- GaIn2P2As in Cm: DFT-r2SCAN mean interatomic distance between indium and its 4 nearest neighbouring atoms 2.570 Å
- GdPd2P2 in I4/mmm, (100) surface, 6.2 Å film: DFT-PBE maximum site-projected spin moment 6.931 μB
- LaBi3Sc2Al2O12 in P-4, #81: DFT-PBEsol density ρ 7.779 g/cm^3, avg. NN distance rNN 2.021 Å, a 5.475 Å, unit-cell edge length c 7.847 Å, mean interatomic distance between lanthanum and its 8 nearest neighbouring atoms 2.598 Å, mean interatomic distance between bismuth and its 8 nearest neighbouring atoms 2.592 Å
- ordered SnS0.5Se1.5 in P-1, #2, neutral selenium monovacancy (site 3 of 3), 24-atom supercell, elemental reference states: rev-vdW-DF2 (remark: doubtful: it includes the strain energy of another functional's geometry) formation energy 0.98 eV